Computed values

- theta-Al2O3 (001) slab model (space group C2/m, 6 cation layers, no substrate), indexed with a = 11.8 Å, b = 2.9 Å, c = 5.6 Å, (2×1) slab, each surface with 5 adsorbed H2O per 34 Å²: r²SCAN on r²SCAN+rVV10 geometries (remark: not checked against measurements) formation energy from bulk corundum (α, R-3c) and free H2O molecules at 0 K -145.9 meV per cation, energy of the crystal that it was cut from relative to the bulk α (corundum, R-3c) phase 54.6 meV per cation